Relaxed structures from a DFT study of In on Si's site at the threading edge (a-type) dislocation in SiC (P63mc)

They can include metastable forms and reference structures, such as a clean host or a free molecule. Learned potentials proposed many of the starting structures, and made any amorphous part.

The defect in the dipole's cell (C240InSi239, charge +1), relaxed in r2SCAN:
480
Lattice="13.9724 -16.1839 0.0157 16.7774 16.1839 -0.0009 0 0 10.0766" pbc="T T T"
Si 3.002 -3.271 0.006
Si 8.898 -3.328 0.01
Si 11.846 -3.199 0.009
Si 24.559 -3.045 0.014
Si 9.942 -0.523 0.007
Si 12.956 -0.448 0.007
Si 16.012 -0.396 0.01
Si 26.501 -0.398 0.014
Si 19.148 -0.269 0.039
Si 23.357 -0.274 0.026
Si 4.051 2.106 0.012
Si 7.65 2.098 0.024
Si 10.851 2.243 0.005
Si 9.011 4.912 0.002
Si 21.189 5.201 0.007
Si 16.804 13.046 0.001
Si 4.801 -0.775 0.077
Si 7.106 -0.801 0.111
C 5.952 -3.475 1.85
C 22.643 2.547 1.848
C 14.848 -13.968 1.9
C 13.501 -11.274 1.898
C 16.629 -11.318 1.908
C 10.441 -11.236 1.889
C 9.004 -8.583 1.883
C 12.041 -8.599 1.893
C 15.116 -8.593 1.901
C 18.226 -8.581 1.906
C 21.33 -8.547 1.909
C 7.481 -6.007 1.877
C 10.502 -5.957 1.888
C 13.527 -5.904 1.896
C 16.609 -5.855 1.9
C 19.732 -5.77 1.912
C 22.886 -5.755 1.908
C 8.901 -3.36 1.886
C 3.015 -3.268 1.888
C 11.847 -3.222 1.897
C 14.878 -3.169 1.899
C 18.003 -3.077 1.904
C 21.291 -3.082 1.858
C 24.578 -3.061 1.907
C 7.286 -0.754 1.939
C 4.671 -0.686 1.926
C 1.832 -0.495 1.875
C 10.029 -0.542 1.887
C 12.971 -0.457 1.893
C 15.989 -0.4 1.899
C 26.529 -0.402 1.902
C 29.587 -0.443 1.898
C 18.988 -0.177 1.898
C 23.524 -0.193 1.869
C 4.111 2.093 1.897
C 7.514 2.059 1.905
C 10.784 2.215 1.896
C 13.89 2.295 1.888
C 25.523 2.344 1.881
C 28.524 2.256 1.891
C 16.872 2.383 1.874
C 19.74 2.58 1.85
C 5.822 4.811 1.894
C 8.981 4.886 1.902
C 12.107 4.975 1.894
C 15.163 5.032 1.886
C 18.157 5.107 1.876
C 21.184 5.144 1.881
C 24.214 5.053 1.876
C 10.467 7.675 1.894
C 13.561 7.701 1.889
C 16.609 7.717 1.884
C 19.647 7.694 1.88
C 22.724 7.653 1.879
C 21.195 10.215 1.875
C 18.171 10.33 1.884
C 12.044 10.395 1.888
C 15.13 10.379 1.886
C 16.808 13.031 1.887
C 13.749 13.066 1.888
Si 13.216 -14.859 2.527
Si 11.928 -12.156 2.525
Si 15.021 -12.186 2.524
Si 10.506 -9.481 2.525
Si 13.566 -9.494 2.526
Si 16.667 -9.503 2.527
Si 19.787 -9.516 2.526
Si 9 -6.851 2.524
Si 5.944 -6.814 2.523
Si 12.027 -6.834 2.525
Si 15.087 -6.792 2.526
Si 18.2 -6.738 2.526
Si 21.316 -6.689 2.527
Si 4.443 -4.25 2.516
Si 7.45 -4.292 2.517
Si 10.415 -4.208 2.523
Si 13.402 -4.121 2.525
Si 16.494 -4.051 2.525
Si 26.113 -3.994 2.532
Si 19.701 -3.909 2.525
Si 22.908 -3.908 2.521
Si 5.97 -1.777 2.513
Si 8.72 -1.615 2.524
Si 3.185 -1.508 2.534
Si 11.565 -1.438 2.522
Si 14.555 -1.383 2.516
Si 17.656 -1.292 2.506
Si 24.874 -1.28 2.532
Si 27.996 -1.344 2.531
In 21.286 -0.934 2.486
Si 5.725 0.965 2.47
Si 9.289 1.182 2.507
Si 2.374 1.252 2.506
Si 12.442 1.319 2.515
Si 15.478 1.383 2.512
Si 26.938 1.368 2.524
Si 18.415 1.519 2.497
Si 23.979 1.496 2.519
Si 4.212 3.909 2.501
Si 7.424 3.894 2.502
Si 10.596 4.02 2.512
Si 13.683 4.089 2.516
Si 25.671 4.097 2.521
Si 16.703 4.156 2.513
Si 19.682 4.3 2.521
Si 22.681 4.271 2.523
Si 8.928 6.722 2.516
Si 12.032 6.781 2.517
Si 15.098 6.811 2.519
Si 18.126 6.846 2.52
Si 24.241 6.783 2.522
Si 21.18 6.859 2.524
Si 19.66 9.418 2.522
Si 10.468 9.502 2.514
Si 13.577 9.491 2.517
Si 16.633 9.474 2.52
Si 18.26 12.079 2.522
Si 15.245 12.15 2.518
Si 17.058 14.804 2.517
Si 21.187 1.853 2.595
C 5.951 -1.866 4.329
C 13.263 -14.865 4.426
C 11.946 -12.167 4.42
C 15.038 -12.189 4.424
C 10.508 -9.495 4.416
C 13.572 -9.501 4.422
C 16.674 -9.5 4.429
C 19.79 -9.524 4.435
C 8.999 -6.868 4.407
C 5.94 -6.829 4.403
C 12.024 -6.848 4.416
C 15.083 -6.798 4.426
C 18.206 -6.726 4.434
C 21.318 -6.685 4.436
C 4.437 -4.28 4.388
C 7.45 -4.325 4.392
C 10.41 -4.235 4.406
C 13.382 -4.136 4.42
C 16.479 -4.056 4.431
C 26.147 -4.007 4.434
C 22.95 -3.9 4.441
C 19.713 -3.838 4.444
C 8.744 -1.692 4.403
C 3.228 -1.53 4.408
C 11.52 -1.466 4.416
C 14.492 -1.409 4.413
C 28.053 -1.357 4.423
C 17.578 -1.331 4.397
C 24.961 -1.3 4.423
C 5.666 1.05 4.417
C 9.263 1.18 4.423
C 2.411 1.256 4.417
C 12.388 1.308 4.42
C 15.416 1.375 4.416
C 24 1.442 4.412
C 26.983 1.352 4.419
C 18.33 1.542 4.408
C 21.171 1.713 4.378
C 4.216 3.92 4.412
C 7.414 3.868 4.416
C 10.581 4.009 4.417
C 13.662 4.075 4.417
C 16.682 4.147 4.412
C 25.673 4.073 4.416
C 22.677 4.226 4.401
C 19.674 4.256 4.401
C 8.921 6.711 4.419
C 12.026 6.772 4.417
C 15.094 6.8 4.413
C 18.124 6.827 4.405
C 21.176 6.837 4.401
C 24.237 6.766 4.407
C 19.658 9.402 4.4
C 10.471 9.499 4.42
C 13.586 9.48 4.415
C 16.641 9.462 4.408
C 15.274 12.138 4.411
C 18.279 12.067 4.401
C 17.111 14.788 4.411
C 21.898 -1.175 4.576
Si 14.88 -13.972 5.048
Si 10.451 -11.253 5.046
Si 13.514 -11.282 5.045
Si 16.636 -11.32 5.041
Si 9.004 -8.596 5.045
Si 12.042 -8.612 5.045
Si 15.116 -8.6 5.045
Si 18.231 -8.582 5.047
Si 21.328 -8.554 5.048
Si 7.476 -6.027 5.043
Si 10.494 -5.977 5.045
Si 13.514 -5.919 5.045
Si 16.601 -5.866 5.047
Si 22.889 -5.755 5.049
Si 19.749 -5.749 5.046
Si 5.947 -3.521 5.047
Si 8.889 -3.416 5.05
Si 3.041 -3.283 5.036
Si 11.815 -3.242 5.044
Si 14.844 -3.188 5.045
Si 4.783 -0.705 5.003
Si 26.6 -0.414 5.045
Si 7.499 2.018 5.04
Si 4.11 2.108 5.024
Si 10.748 2.211 5.04
Si 28.559 2.244 5.048
Si 13.834 2.289 5.045
Si 5.819 4.802 5.032
Si 8.968 4.866 5.029
Si 12.088 4.967 5.036
Si 15.141 5.029 5.041
Si 24.217 5.034 5.047
Si 18.149 5.096 5.046
Si 21.183 5.119 5.039
Si 22.719 7.641 5.042
Si 10.462 7.667 5.034
Si 13.559 7.694 5.038
Si 16.609 7.71 5.04
Si 19.648 7.684 5.041
Si 21.193 10.201 5.041
Si 18.181 10.323 5.037
Si 12.059 10.387 5.037
Si 15.145 10.371 5.038
Si 16.844 13.022 5.037
Si 13.791 13.059 5.035
Si 17.987 -3.098 5.053
Si 24.634 -3.067 5.051
Si 21.392 -2.931 5.111
Si 7.256 -1.011 5.096
Si 9.953 -0.559 5.065
Si 1.91 -0.504 5.058
Si 12.885 -0.469 5.05
Si 29.654 -0.451 5.054
Si 15.842 -0.384 5.055
Si 23.523 -0.304 5.055
Si 18.603 -0.093 5.146
Si 25.544 2.305 5.051
Si 16.797 2.402 5.058
Si 19.725 2.534 5.069
Si 22.655 2.487 5.059
C 14.868 -13.968 6.942
C 13.506 -11.27 6.934
C 16.628 -11.311 6.936
C 10.445 -11.24 6.931
C 9.007 -8.573 6.924
C 12.04 -8.593 6.931
C 15.114 -8.589 6.937
C 18.231 -8.584 6.944
C 21.331 -8.552 6.946
C 7.482 -5.996 6.917
C 10.492 -5.943 6.926
C 13.518 -5.898 6.934
C 16.608 -5.855 6.943
C 19.742 -5.754 6.944
C 22.874 -5.735 6.947
C 5.949 -3.498 6.908
C 3.035 -3.28 6.905
C 8.866 -3.347 6.915
C 11.811 -3.218 6.927
C 14.856 -3.167 6.934
C 17.994 -3.08 6.946
C 24.587 -3.058 6.949
C 5.127 -0.784 6.876
C 6.766 -0.807 6.891
C 2.033 -0.51 6.939
C 9.802 -0.547 6.942
C 12.866 -0.466 6.934
C 15.904 -0.411 6.933
C 26.603 -0.415 6.934
C 29.678 -0.45 6.941
C 18.94 -0.317 6.909
C 23.569 -0.32 6.934
C 4.109 2.112 6.927
C 7.586 2.09 6.937
C 10.796 2.23 6.936
C 13.877 2.295 6.935
C 25.53 2.314 6.932
C 28.547 2.251 6.936
C 16.867 2.366 6.937
C 19.747 2.573 6.915
C 22.639 2.556 6.908
C 5.831 4.794 6.933
C 8.995 4.9 6.924
C 12.11 4.986 6.928
C 15.165 5.033 6.928
C 18.161 5.115 6.921
C 24.212 5.064 6.922
C 21.183 5.175 6.904
C 10.467 7.684 6.929
C 13.564 7.707 6.928
C 16.612 7.725 6.922
C 19.645 7.711 6.915
C 22.723 7.674 6.917
C 21.193 10.224 6.914
C 18.177 10.338 6.917
C 12.047 10.401 6.931
C 15.141 10.386 6.925
C 16.841 13.033 6.92
C 13.772 13.069 6.924
C 21.291 -2.89 6.996
Si 4.573 -2.492 7.547
Si 16.523 -13.113 7.57
Si 13.362 -13.047 7.568
Si 11.996 -10.364 7.565
Si 15.084 -10.392 7.565
Si 18.227 -10.438 7.567
Si 8.973 -10.305 7.566
Si 7.49 -7.708 7.564
Si 10.524 -7.698 7.565
Si 13.567 -7.69 7.565
Si 16.659 -7.678 7.566
Si 19.771 -7.623 7.567
Si 22.873 -7.59 7.57
Si 5.953 -5.18 7.564
Si 8.96 -5.092 7.568
Si 11.965 -5.003 7.564
Si 15.019 -4.97 7.565
Si 18.127 -4.902 7.567
Si 24.48 -4.861 7.569
Si 21.299 -4.799 7.574
Si 7.336 -2.543 7.57
Si 10.241 -2.328 7.565
Si 13.25 -2.258 7.563
Si 16.323 -2.21 7.566
Si 26.25 -2.186 7.569
Si 19.505 -2.098 7.57
Si 23.071 -2.074 7.585
Si 3.753 0.34 7.567
Si 8.083 0.338 7.587
Si 0.559 0.446 7.56
Si 11.226 0.454 7.571
Si 14.28 0.517 7.573
Si 28.212 0.483 7.57
Si 17.27 0.61 7.591
Si 25.176 0.551 7.572
Si 20.125 0.889 7.556
Si 22.346 0.856 7.555
Si 5.839 2.925 7.57
Si 9.124 3.093 7.559
Si 12.275 3.196 7.563
Si 27.085 3.182 7.567
Si 15.314 3.263 7.571
Si 24.146 3.337 7.565
Si 18.254 3.391 7.569
Si 21.202 3.487 7.555
Si 7.387 5.771 7.554
Si 10.519 5.863 7.555
Si 13.612 5.922 7.559
Si 16.641 5.978 7.561
Si 19.66 5.999 7.562
Si 22.72 5.964 7.563
Si 21.188 8.515 7.561
Si 12.016 8.602 7.556
Si 15.094 8.617 7.558
Si 18.139 8.597 7.558
Si 19.723 11.161 7.557
Si 13.628 11.29 7.555
Si 16.698 11.266 7.556
Si 18.418 13.902 7.556
Si 15.375 13.962 7.554
C 8.961 -10.299 9.446
C 7.493 -7.693 9.443
C 5.958 -5.15 9.435
C 4.517 -2.479 9.429
C 7.395 -2.502 9.436
C 3.563 0.368 9.435
C 8.284 0.376 9.443
C 20.408 0.887 9.44
C 22.045 0.871 9.438
C 24.11 3.34 9.432
C 18.298 3.388 9.433
C 21.203 3.534 9.419
C 16.656 5.979 9.446
C 19.663 6.014 9.44
C 22.722 5.98 9.439
C 21.192 8.525 9.442
C 18.136 8.603 9.445
C 19.709 11.166 9.446
C 16.681 11.275 9.45
C 18.367 13.914 9.447
C 15.325 13.97 9.449
C 14.432 -15.725 9.46
C 16.493 -13.104 9.473
C 13.324 -13.036 9.462
C 11.983 -10.354 9.457
C 15.074 -10.383 9.466
C 18.228 -10.439 9.473
C 10.526 -7.689 9.452
C 13.57 -7.677 9.461
C 16.664 -7.669 9.468
C 19.77 -7.615 9.472
C 22.875 -7.587 9.473
C 8.978 -5.074 9.45
C 11.982 -4.984 9.458
C 15.038 -4.953 9.463
C 18.142 -4.884 9.469
C 24.465 -4.854 9.471
C 21.301 -4.807 9.462
C 10.294 -2.303 9.454
C 13.305 -2.238 9.46
C 16.376 -2.186 9.465
C 26.197 -2.179 9.469
C 19.554 -2.068 9.481
C 23.007 -2.077 9.49
C 11.343 0.476 9.452
C 14.39 0.529 9.46
C 28.126 0.494 9.462
C 17.444 0.602 9.458
C 25.046 0.569 9.454
C 5.846 2.883 9.468
C 9.162 3.108 9.466
C 12.323 3.209 9.459
C 27.047 3.196 9.451
C 15.367 3.272 9.452
C 7.39 5.772 9.461
C 10.534 5.873 9.46
C 13.63 5.93 9.454
C 12.016 8.608 9.455
C 15.094 8.622 9.45
C 13.609 11.298 9.451
Si 14.818 -13.963 10.086
Si 13.488 -11.263 10.085
Si 16.612 -11.308 10.088
Si 10.429 -11.228 10.082
Si 9.002 -8.563 10.082
Si 12.037 -8.585 10.083
Si 15.111 -8.583 10.084
Si 18.229 -8.583 10.085
Si 21.331 -8.548 10.087
Si 7.483 -5.972 10.082
Si 10.502 -5.934 10.083
Si 13.529 -5.887 10.083
Si 16.617 -5.846 10.082
Si 19.744 -5.764 10.088
Si 22.876 -5.744 10.086
Si 5.949 -3.434 10.065
Si 14.889 -3.152 10.083
Si 18.024 -3.066 10.082
Si 21.297 -2.956 10.075
Si 1.901 -0.497 10.069
Si 29.593 -0.439 10.088
Si 13.933 2.309 10.079
Si 25.481 2.329 10.079
Si 28.498 2.26 10.083
Si 16.932 2.38 10.074
Si 19.822 2.569 10.056
Si 22.584 2.552 10.057
Si 5.83 4.791 10.071
Si 12.13 4.998 10.078
Si 15.185 5.048 10.077
Si 18.184 5.124 10.076
Si 24.198 5.068 10.076
Si 10.475 7.69 10.074
Si 13.568 7.717 10.075
Si 16.616 7.733 10.077
Si 19.649 7.728 10.08
Si 22.729 7.689 10.08
Si 21.197 10.247 10.079
Si 18.167 10.345 10.078
Si 12.038 10.411 10.072
Si 15.129 10.396 10.075
Si 13.737 13.082 10.074

The defect in the dipole's cell (C240InSi239, charge +1), relaxed in r2SCAN:
480
Lattice="13.9724 -16.1839 0.0157 16.7774 16.1839 -0.0009 0 0 10.0766" pbc="T T T"
Si 21.331 -8.553 0.014
Si 19.767 -5.755 0.016
Si 3.017 -3.26 0.005
Si 8.915 -3.341 0.008
Si 11.864 -3.206 0.012
Si 14.915 -3.145 0.013
Si 18.069 -3.05 0.011
Si 9.953 -0.534 0.013
Si 12.956 -0.451 0.018
Si 15.998 -0.391 0.039
Si 23.269 -0.32 0.012
Si 4.036 2.113 0.008
Si 7.634 2.092 0.026
Si 10.829 2.238 0.013
Si 13.902 2.325 0.018
Si 16.876 2.451 0.033
Si 19.756 2.619 0.022
Si 8.997 4.907 0.007
Si 12.111 5 0.009
Si 15.156 5.08 0.014
Si 18.158 5.167 0.011
Si 10.473 7.679 0.001
Si 13.561 7.725 0.003
Si 16.608 7.758 0.004
Si 4.821 -0.764 0.074
Si 7.13 -0.81 0.113
Si 19.16 -0.301 0.144
C 5.971 -3.464 1.85
C 14.829 -13.962 1.896
C 10.413 -11.259 1.881
C 13.485 -11.275 1.894
C 16.617 -11.306 1.907
C 8.995 -8.6 1.877
C 12.036 -8.61 1.89
C 15.117 -8.585 1.901
C 18.234 -8.564 1.909
C 21.333 -8.55 1.912
C 7.488 -6.014 1.874
C 10.513 -5.973 1.886
C 13.541 -5.904 1.898
C 16.632 -5.839 1.905
C 22.911 -5.78 1.905
C 19.773 -5.733 1.916
C 8.927 -3.384 1.883
C 3.035 -3.251 1.886
C 11.87 -3.231 1.9
C 14.906 -3.162 1.906
C 24.627 -3.099 1.892
C 18.047 -3.046 1.915
C 21.408 -2.97 1.89
C 7.339 -0.78 1.929
C 4.699 -0.664 1.927
C 10.053 -0.558 1.891
C 1.844 -0.486 1.873
C 12.981 -0.458 1.901
C 15.987 -0.383 1.919
C 26.53 -0.418 1.879
C 29.591 -0.441 1.891
C 23.43 -0.336 1.896
C 18.938 -0.116 1.927
C 7.479 2.05 1.907
C 4.083 2.111 1.896
C 10.757 2.203 1.902
C 28.496 2.248 1.883
C 13.862 2.303 1.898
C 25.463 2.291 1.868
C 16.826 2.427 1.896
C 22.571 2.482 1.852
C 19.681 2.617 1.865
C 5.809 4.815 1.896
C 8.967 4.877 1.906
C 12.091 4.97 1.9
C 24.184 5.022 1.857
C 15.14 5.054 1.895
C 18.132 5.14 1.884
C 21.162 5.141 1.872
C 22.72 7.647 1.873
C 10.469 7.66 1.896
C 13.558 7.701 1.891
C 16.603 7.738 1.885
C 19.647 7.706 1.88
C 21.207 10.224 1.873
C 18.182 10.344 1.882
C 12.062 10.377 1.886
C 15.14 10.386 1.884
C 16.825 13.04 1.883
C 13.77 13.063 1.881
Si 13.196 -14.857 2.521
Si 11.907 -12.165 2.518
Si 15.006 -12.181 2.522
Si 10.495 -9.499 2.519
Si 13.563 -9.495 2.524
Si 16.667 -9.491 2.527
Si 19.786 -9.513 2.529
Si 9.005 -6.866 2.52
Si 5.951 -6.819 2.519
Si 12.038 -6.844 2.525
Si 15.104 -6.784 2.528
Si 18.224 -6.715 2.532
Si 21.336 -6.694 2.534
Si 7.465 -4.298 2.514
Si 4.461 -4.24 2.513
Si 10.438 -4.226 2.523
Si 13.429 -4.121 2.53
Si 16.532 -4.031 2.533
Si 22.998 -3.967 2.541
Si 26.155 -4.018 2.527
Si 19.746 -3.861 2.546
Si 6.002 -1.759 2.51
Si 8.753 -1.646 2.52
Si 3.205 -1.489 2.533
Si 11.584 -1.448 2.526
Si 14.568 -1.378 2.528
Si 17.685 -1.257 2.542
Si 24.932 -1.324 2.514
Si 28.006 -1.345 2.521
Si 5.662 1.012 2.479
Si 9.258 1.151 2.509
Si 2.354 1.264 2.505
Si 12.421 1.315 2.522
Si 15.451 1.401 2.526
Si 23.908 1.431 2.523
Si 26.907 1.352 2.514
Si 18.365 1.549 2.506
Si 4.194 3.923 2.503
Si 7.405 3.89 2.504
Si 10.579 4.01 2.517
Si 13.667 4.098 2.525
Si 25.633 4.061 2.51
Si 16.679 4.193 2.527
Si 22.649 4.239 2.51
Si 19.652 4.329 2.535
Si 8.926 6.713 2.52
Si 12.033 6.774 2.522
Si 15.094 6.829 2.524
Si 24.229 6.759 2.513
Si 18.119 6.874 2.524
Si 21.177 6.857 2.52
Si 19.67 9.431 2.52
Si 10.493 9.476 2.519
Si 13.594 9.486 2.518
Si 16.643 9.491 2.521
Si 18.278 12.094 2.52
Si 15.266 12.156 2.515
Si 17.068 14.814 2.512
Si 21.087 1.85 2.649
Si 21.936 -1.303 2.65
C 5.975 -1.851 4.327
C 13.247 -14.862 4.42
C 11.931 -12.171 4.414
C 15.027 -12.184 4.421
C 10.505 -9.506 4.411
C 13.575 -9.499 4.42
C 16.676 -9.492 4.429
C 19.79 -9.526 4.437
C 9.01 -6.875 4.404
C 12.042 -6.851 4.417
C 5.948 -6.828 4.399
C 15.107 -6.784 4.429
C 18.228 -6.718 4.438
C 21.339 -6.706 4.44
C 4.455 -4.268 4.385
C 7.468 -4.328 4.391
C 10.439 -4.247 4.407
C 13.419 -4.127 4.426
C 16.529 -4.024 4.44
C 23.014 -4.005 4.446
C 26.187 -4.038 4.424
C 19.764 -3.845 4.449
C 8.78 -1.717 4.401
C 3.249 -1.512 4.407
C 11.553 -1.472 4.42
C 14.547 -1.39 4.425
C 28.072 -1.36 4.415
C 21.987 -1.32 4.399
C 25.019 -1.346 4.383
C 5.633 1.074 4.419
C 9.249 1.162 4.427
C 2.397 1.268 4.415
C 12.379 1.306 4.428
C 26.958 1.34 4.408
C 15.403 1.389 4.428
C 23.948 1.401 4.402
C 18.3 1.573 4.431
C 21.081 1.669 4.385
C 4.201 3.929 4.412
C 7.401 3.861 4.418
C 10.571 3.999 4.422
C 25.647 4.049 4.406
C 13.655 4.079 4.425
C 16.666 4.179 4.42
C 22.654 4.225 4.372
C 19.637 4.305 4.413
C 8.923 6.697 4.423
C 12.035 6.757 4.421
C 15.095 6.814 4.416
C 21.171 6.847 4.397
C 24.233 6.756 4.399
C 18.115 6.864 4.405
C 19.668 9.419 4.397
C 10.504 9.454 4.421
C 13.608 9.472 4.413
C 16.653 9.481 4.406
C 15.297 12.143 4.406
C 18.299 12.082 4.398
C 17.125 14.798 4.407
C 17.679 -1.268 4.451
Si 14.863 -13.968 5.044
Si 10.428 -11.269 5.037
Si 13.501 -11.283 5.04
Si 16.625 -11.313 5.041
Si 8.999 -8.607 5.038
Si 12.041 -8.619 5.042
Si 15.12 -8.592 5.045
Si 18.236 -8.578 5.048
Si 7.486 -6.032 5.04
Si 10.509 -5.988 5.044
Si 13.534 -5.914 5.047
Si 19.78 -5.752 5.05
Si 5.967 -3.514 5.044
Si 8.916 -3.435 5.05
Si 3.06 -3.268 5.033
Si 11.843 -3.248 5.046
Si 24.677 -3.115 5.039
Si 4.808 -0.687 5.002
Si 12.919 -0.469 5.048
Si 29.661 -0.45 5.048
Si 15.934 -0.365 5.036
Si 23.543 -0.397 4.988
Si 26.609 -0.433 5.035
Si 18.918 -0.059 5.036
Si 7.472 2.008 5.043
Si 4.089 2.12 5.025
Si 10.731 2.201 5.044
Si 28.534 2.238 5.039
Si 25.496 2.273 5.036
Si 22.572 2.471 4.999
Si 19.7 2.577 5.036
Si 5.809 4.801 5.034
Si 8.957 4.855 5.032
Si 12.079 4.96 5.041
Si 24.187 5.017 5.032
Si 15.127 5.051 5.045
Si 18.13 5.141 5.046
Si 21.171 5.127 5.032
Si 10.474 7.642 5.038
Si 22.719 7.639 5.035
Si 13.562 7.694 5.04
Si 16.607 7.736 5.041
Si 19.649 7.703 5.038
Si 21.206 10.211 5.038
Si 18.195 10.34 5.035
Si 12.084 10.364 5.035
Si 15.159 10.38 5.036
Si 16.862 13.032 5.033
Si 13.814 13.055 5.028
Si 21.333 -8.566 5.051
Si 16.63 -5.845 5.05
Si 22.932 -5.809 5.054
Si 14.885 -3.171 5.051
Si 18.051 -3.059 5.061
Si 21.48 -2.989 5.061
Si 7.299 -1.041 5.102
Si 9.976 -0.572 5.065
Si 1.921 -0.495 5.054
Si 13.819 2.295 5.05
Si 16.775 2.431 5.051
C 19.675 -0.436 6.689
C 23.676 -0.522 6.826
C 22.543 2.633 6.817
C 14.851 -13.965 6.938
C 10.42 -11.257 6.923
C 13.492 -11.271 6.93
C 16.617 -11.306 6.936
C 9 -8.585 6.919
C 12.039 -8.599 6.929
C 15.119 -8.58 6.938
C 18.234 -8.58 6.947
C 7.49 -6.002 6.914
C 10.505 -5.951 6.925
C 13.539 -5.89 6.937
C 16.638 -5.831 6.948
C 5.966 -3.494 6.905
C 8.888 -3.357 6.915
C 3.052 -3.268 6.903
C 11.841 -3.219 6.931
C 14.911 -3.141 6.944
C 24.651 -3.142 6.937
C 5.145 -0.778 6.875
C 6.786 -0.809 6.887
C 9.82 -0.558 6.942
C 2.04 -0.501 6.937
C 12.889 -0.469 6.934
C 15.98 -0.393 6.916
C 26.605 -0.431 6.928
C 29.681 -0.447 6.936
C 4.095 2.118 6.927
C 7.573 2.085 6.941
C 10.777 2.225 6.941
C 28.518 2.245 6.928
C 13.844 2.315 6.946
C 25.473 2.278 6.92
C 16.773 2.491 6.939
C 19.647 2.603 6.912
C 5.82 4.792 6.935
C 8.983 4.891 6.928
C 12.094 4.985 6.934
C 24.184 5.044 6.912
C 15.131 5.081 6.932
C 18.127 5.178 6.92
C 21.135 5.185 6.904
C 10.473 7.662 6.933
C 13.562 7.712 6.929
C 19.639 7.738 6.912
C 22.715 7.667 6.911
C 16.604 7.756 6.922
C 21.203 10.234 6.911
C 12.075 10.37 6.928
C 15.152 10.395 6.922
C 18.187 10.357 6.914
C 16.857 13.043 6.916
C 13.795 13.062 6.917
C 21.333 -8.565 6.951
C 19.772 -5.759 6.951
C 22.909 -5.791 6.954
C 18.085 -3.03 6.957
C 21.406 -2.993 6.966
In 22.083 0.645 7.381
Si 4.593 -2.485 7.545
Si 23.149 -2.173 7.549
Si 19.712 -2.149 7.534
Si 25.133 0.498 7.548
Si 24.071 3.299 7.535
Si 21.146 3.488 7.549
Si 15.388 13.965 7.548
Si 16.506 -13.109 7.569
Si 13.337 -13.05 7.562
Si 11.975 -10.374 7.56
Si 15.073 -10.388 7.564
Si 18.218 -10.435 7.569
Si 8.946 -10.324 7.555
Si 7.486 -7.718 7.559
Si 10.52 -7.71 7.562
Si 13.569 -7.688 7.564
Si 16.668 -7.666 7.568
Si 19.779 -7.626 7.57
Si 5.965 -5.177 7.562
Si 8.971 -5.104 7.567
Si 11.979 -5.008 7.565
Si 15.046 -4.956 7.568
Si 18.17 -4.88 7.574
Si 24.516 -4.914 7.565
Si 21.359 -4.84 7.572
Si 7.357 -2.55 7.569
Si 10.262 -2.338 7.567
Si 13.283 -2.258 7.57
Si 16.397 -2.184 7.579
Si 26.27 -2.209 7.556
Si 3.759 0.344 7.565
Si 8.093 0.336 7.589
Si 0.558 0.448 7.556
Si 11.228 0.454 7.577
Si 28.203 0.475 7.56
Si 14.252 0.552 7.587
Si 5.824 2.924 7.572
Si 9.105 3.088 7.564
Si 12.242 3.202 7.572
Si 27.038 3.159 7.556
Si 15.235 3.342 7.587
Si 18.186 3.485 7.578
Si 7.377 5.763 7.557
Si 10.506 5.853 7.56
Si 13.584 5.943 7.566
Si 16.611 6.021 7.569
Si 19.641 6.034 7.562
Si 22.694 5.951 7.554
Si 21.189 8.524 7.557
Si 8.911 8.564 7.558
Si 12.02 8.587 7.558
Si 15.089 8.633 7.559
Si 18.137 8.62 7.558
Si 19.736 11.173 7.555
Si 13.641 11.286 7.552
Si 16.708 11.278 7.554
Si 18.432 13.911 7.553
Si 17.014 0.841 7.689
Si 19.539 0.994 7.754
C 8.931 -10.321 9.436
C 7.487 -7.701 9.438
C 10.518 -7.702 9.449
C 5.968 -5.148 9.433
C 8.987 -5.086 9.448
C 4.535 -2.47 9.429
C 7.415 -2.508 9.432
C 3.571 0.371 9.435
C 8.297 0.375 9.443
C 24.978 0.53 9.448
C 27.001 3.174 9.443
C 24.042 3.298 9.414
C 18.245 3.435 9.441
C 21.152 3.525 9.415
C 19.644 6.031 9.44
C 22.699 5.971 9.431
C 21.192 8.532 9.438
C 18.132 8.618 9.446
C 19.72 11.177 9.444
C 13.615 11.297 9.448
C 16.688 11.284 9.447
C 18.38 13.921 9.444
C 15.334 13.972 9.443
C 14.429 -15.723 9.456
C 16.477 -13.099 9.471
C 13.299 -13.04 9.457
C 11.96 -10.365 9.452
C 15.061 -10.38 9.465
C 18.219 -10.433 9.475
C 13.567 -7.678 9.461
C 16.667 -7.66 9.47
C 19.776 -7.609 9.478
C 11.992 -4.991 9.46
C 15.055 -4.944 9.467
C 18.166 -4.87 9.476
C 24.482 -4.878 9.466
C 21.329 -4.805 9.477
C 10.312 -2.312 9.456
C 13.326 -2.237 9.466
C 16.411 -2.164 9.479
C 26.208 -2.194 9.456
C 19.618 -2.059 9.481
C 23.035 -2.116 9.458
C 11.348 0.473 9.456
C 14.382 0.543 9.47
C 28.108 0.485 9.451
C 17.372 0.69 9.474
C 20.286 0.911 9.474
C 5.831 2.884 9.469
C 9.144 3.104 9.471
C 12.296 3.212 9.467
C 15.317 3.311 9.463
C 7.38 5.768 9.464
C 10.519 5.865 9.464
C 13.604 5.942 9.459
C 16.628 6.007 9.452
C 8.905 8.582 9.461
C 12.012 8.601 9.456
C 15.084 8.634 9.451
C 21.882 0.806 9.551
Si 14.798 -13.96 10.082
Si 13.469 -11.266 10.08
Si 16.599 -11.302 10.087
Si 10.399 -11.248 10.073
Si 8.989 -8.582 10.075
Si 12.03 -8.595 10.08
Si 15.109 -8.579 10.084
Si 18.231 -8.575 10.088
Si 7.488 -5.98 10.079
Si 10.508 -5.948 10.081
Si 13.54 -5.886 10.084
Si 16.635 -5.835 10.086
Si 22.896 -5.762 10.085
Si 5.964 -3.431 10.064
Si 24.588 -3.071 10.076
Si 21.359 -2.945 10.072
Si 1.906 -0.491 10.066
Si 26.475 -0.41 10.07
Si 29.586 -0.437 10.081
Si 25.423 2.297 10.061
Si 28.466 2.252 10.074
Si 22.507 2.501 10.051
Si 5.819 4.792 10.073
Si 24.164 5.035 10.059
Si 21.165 5.198 10.078
Si 19.647 7.744 10.081
Si 22.721 7.68 10.074
Si 21.206 10.253 10.077
Si 12.051 10.399 10.072
Si 15.135 10.405 10.074
Si 18.175 10.359 10.077
Si 13.75 13.08 10.067
Si 16.816 13.054 10.074
